Computed values

Within r2SCAN, a neutral native Fr interstitial in FrMnO6At (space group P312, #149) (27-atom host supercell, chemical potentials taken from the elemental phases) (remark: not the ground state) is found to have a formation energy E_f of -2.2 eV.
Neutral Al on the Mg site in Mg3Y3PdCuAl (space group P3, #143) (27-atom host supercell, chemical potentials taken from the elemental phases) was studied in PBEsol, where its formation energy E_f equals -0.7 eV.
A neutral vacancy on the H sublattice in LiHSe (lithium hydrogen selenide) (space group Cc, #9) (72-atom host supercell, chemical potentials taken from the elemental phases) was studied in PBEsol, where its formation energy E_f equals 1.2 eV.
A neutral vacancy on the Hf sublattice in HfTaAl4 (space group F-43m, #216) (48-atom host supercell, chemical potentials taken from the elemental phases) was studied in r2SCAN, where its formation energy E_f equals 2.8 eV.
A neutral vacancy on the Mg sublattice (site 4 of 5) in CaMg14Hf (space group P4/mmm, #123) (32-atom host supercell, chemical potentials taken from the elemental phases) was studied in r2SCAN, where its formation energy E_f equals 1.5 eV.
Neutral Cd on the Zn site (site 3 of 5) in Mg2CdZn5O8 (space group P3m1, #156) (64-atom host supercell, chemical potentials taken from the elemental phases) was studied in HSE06 (remark: doubtful: it includes the strain energy of another functional's geometry), where its formation energy E_f equals 1.3 eV.
A neutral vacancy on the Sb sublattice (site 1 of 2) in Ga7P3As2Sb2 (space group P1, #1) (28-atom host supercell, chemical potentials taken from the elemental phases) was studied in MS-PBEl (remark: doubtful: it includes the strain energy of another functional's geometry), where its formation energy E_f equals 2.7 eV.
Neutral Mg on the Ir site (site 2 of 2) in Mg3Ir2ZnSi2 (space group P3m1, #156) (32-atom host supercell, chemical potentials taken from the elemental phases) was studied in r²SCAN+SOC, where its formation energy E_f equals 3.8 eV.
Within r2SCAN, neutral Ti on the Nb site in TiNbCSn (space group P-3m1, #164) (32-atom host supercell, chemical potentials taken from the elemental phases) is found to have a formation energy E_f of -0.7 eV.
Within r2SCAN, a neutral vacancy on the Sr sublattice in Sr3PdSn3Bi2 (space group P31m, #157) (27-atom host supercell, chemical potentials taken from the elemental phases) (remark: doubtful) is found to have a formation energy E_f of 2.6 eV.
Neutral S on the Se site in Ba2TaS2Se2 (space group I4/mmm, #139) (35-atom host supercell, chemical potentials taken from the elemental phases) was studied in r2SCAN, where its formation energy E_f equals -0.2 eV.
Neutral Si on the Tc site in FeSi-type TcSi (32-atom host supercell, Tc-rich regime) was studied in PBEsol, where its formation energy E_f equals 2.7 eV.
A neutral vacancy on the Ge sublattice in BaAlGe (space group P6_3/mmc, #194) (48-atom host supercell, chemical potentials taken from the elemental phases) was studied in r2SCAN, where its formation energy E_f equals 2.6 eV.
A neutral vacancy on the Ti sublattice (site 5 of 5) in Ti5Nb2C6N (space group P1, #1) (28-atom host supercell, chemical potentials taken from the elemental phases) was studied in mBEEF (remark: doubtful: it includes the strain energy of another functional's geometry), where its formation energy E_f equals 6.8 eV.
Within PET-MAD-S 1.6 (machine-learned potential), neutral P on the Ga site (site 1 of 5) in Ga5AlN2P4 (space group Cm, #8) (36-atom host supercell, chemical potentials taken from the elemental phases) (remark: doubtful: the cell's symmetry or starting geometry may have kept it from a lower structure) is found to have a formation energy E_f of 1.7 eV.
Within PET-MAD-S 1.6 (machine-learned potential), a neutral Zr vacancy in Mg3Zr2Ga3 (space group Pmmm) (32-atom cell, from the pure elements) is found to have a formation energy E_f of 2.0 eV.
Within HSE06, a neutral vacancy on the Al sublattice (site 6 of 7) in GaAl7P3As5 (space group Pm, #6) (32-atom host supercell, chemical potentials taken from the elemental phases) (remark: doubtful: it includes the strain energy of another functional's geometry) is found to have a formation energy E_f of 5.5 eV.
Neutral Li on the Pt site in Li2PtAl (space group F-43m, #216) (64-atom host supercell, chemical potentials taken from the elemental phases) was studied in PBEsol (remark: doubtful), where its formation energy E_f equals 2.4 eV.
Within rVV10, a neutral Te vacancy (site 1 of 2) in TiPt4Se8Te2 (space group P3m1) (45-atom cell, from the pure elements) is found to have a formation energy E_f of 1.4 eV.
A neutral Mo-on-Mn antisite in V2MoMn (space group P4/mmm) (32-atom cell, from the pure elements) was studied in HSE06 (remark: doubtful: it includes the strain energy of another functional's geometry), where its formation energy E_f equals -1.4 eV.
Within r2SCAN, a neutral Cu vacancy (site 1 of 2) in Zr4FeCu3 (space group P4/mmm) (32-atom cell, from the pure elements) is found to have a formation energy E_f of 1.2 eV.
Neutral O in an interstitial position in Ba6PN2 (space group P-1, #2) (36-atom host supercell, chemical potentials taken from the elemental phases) was studied in PBEsol (remark: doubtful: it relaxed to a cell whose proportions differ from the given one's by over 8%), where its formation energy E_f equals -4.5 eV.
A neutral Cu vacancy in Sc2CuGa2 (space group P4/mbm) (30-atom cell, from the pure elements) was studied in BEEF-vdW (remark: doubtful: it includes the strain energy of another functional's geometry), where its formation energy E_f equals 1.4 eV.
Within GAM, a neutral vacancy on the Sc sublattice (site 3 of 3) in YSc3C2S2 (space group P3m1, #156) (32-atom host supercell, chemical potentials taken from the elemental phases) (remark: doubtful: it includes the strain energy of another functional's geometry) is found to have a formation energy E_f of 5.7 eV.
A neutral Ge-on-Si antisite (next to 2 Ge and 2 Si) in SiGe (space group R3) (32-atom cell, Ge-rich) was studied in HSE06 (remark: doubtful: it includes the strain energy of another functional's geometry), where its formation energy E_f equals 0.4 eV.
A neutral Sb vacancy (site 3 of 4) in In4AlPSb4 (space group R3m) (30-atom cell, from the pure elements) was studied in LDA (remark: doubtful: it includes the strain energy of another functional's geometry), where its formation energy E_f equals 2.4 eV.
Within OFR2, a neutral vacancy on the Zn sublattice in Ti5ZnAl4 (space group P4/mmm, #123) (40-atom host supercell, chemical potentials taken from the elemental phases) (remark: doubtful: it includes the strain energy of another functional's geometry) is found to have a formation energy E_f of 2.3 eV.
Neutral Zr on the Lu site (site 1 of 2) in Lu4Zr3O12 (space group P-1, #2) (38-atom host supercell, chemical potentials taken from the elemental phases) was studied in r²SCAN+D3(BJ)-ATM (remark: doubtful: it includes the strain energy of another functional's geometry), where its formation energy E_f equals 2.1 eV.
A neutral Pd vacancy in Ir2PdSi2 (space group P4/mbm) (40-atom cell, from the pure elements) was studied in PET-OMat-S (machine-learned potential), where its formation energy E_f equals 0.7 eV.
A neutral native Sn interstitial in SrMgAlSn2 (space group I-4m2, #119) (45-atom host supercell, chemical potentials taken from the elemental phases) was studied in vdW-DF-C09 (remark: doubtful: it includes the strain energy of another functional's geometry), where its formation energy E_f equals 1.5 eV.
Within r2SCAN, a neutral vacancy on the As sublattice (next to 2 Al and 2 In) in InGa2AlAs4 (space group Pmm2, #25) (32-atom host supercell, chemical potentials taken from the elemental phases) is found to have a formation energy E_f of 3.2 eV.
A neutral vacancy on the Sr sublattice in SrRhGa6 (space group P4/mmm, #123) (32-atom host supercell, chemical potentials taken from the elemental phases) was studied in MACE-MPA-0 (machine-learned potential), where its formation energy E_f equals 2.7 eV.